Calculated properties

According to BEEF-vdW, GaCoF6 in R-3 has a theoretical band gap of 0.0 eV. At the r²SCAN level, Hg2SeTe in R3m shows an arithmetic mean of the Voigt and Reuss shear moduli of 13.41 GPa, a Young's modulus E in the Hill approximation of 36.55 GPa, an elastic stiffness coefficient c11 of 66.98 GPa, an elastic stiffness coefficient c12 of 35.33 GPa, an elastic stiffness coefficient c13 of 30.71 GPa and an elastic stiffness coefficient c33 of 71.98 GPa. According to PET-OMat-S (machine-learned potential), La₂GdAg in I4/mmm, #139 has a volume of 31 Å3/atom. At the HLE17 level, C₅H₈Se₃ in C2/c, #15 shows a theoretical band gap of 2.0 eV. At the HSE level, Rb₂Al₂BiAsH₂ in Pm, #6 (-0.8% [010] uniaxial strain) shows a lattice constant a of 7.019 Å, a lattice constant b of 12.81 Å, a cell parameter along the c axis of 7.404 Å, a calculated density of 4.082 g/cm3, an average nearest-neighbour interatomic distance of 2.175 Å and a smallest first-neighbour distance of aluminum of 1.657 Å. At the GGA-PBEsol level, LaTa₂Fe₃ in P4/mmm, #123 (alternating spin-up and spin-down (110) planes) shows a volume of 16 Å3/atom. According to r²SCAN, CsIF2 in R-3m has a volume of 33 Å3/atom. According to r²SCAN, HfZr₃O₈ in I4̄2m, #121 has a volume of 11 Å3/atom. At the GGA-PBEsol level, ZrTa₃Pt₂Ge₄ in Cm, #8 (+1% [001] uniaxial strain) shows a volume of 17 Å3/atom. At the PET-OMat-S (machine-learned potential) level, In₃Cu₂Co₂Sb₃ in P3m1, #156 shows a frequency of the lowest Γ-point optical mode (negative values denote imaginary frequencies) of 45.50 cm^-1. According to SevenNet-l3i5 (machine-learned potential), Ba₃CaS₄ in Pmma, #51 has a volume of 31 Å3/atom. At the r2SCAN+rVV10+SOC level, 1T-niobium disulfide (at 0.5 GPa) shows a volume of 19 Å3/atom.